DFT results

crystal; space group; theory; remark; energy relative to the composition-weighted average of YBi₂O₄Br and YSb₂O₄Br in their P4/mmm forms [meV atom⁻¹]
YBiSbO4Br; I4/mmm; hybrid DFT (HSE06); doubtful: it includes the strain energy of another functional's geometry; -18.72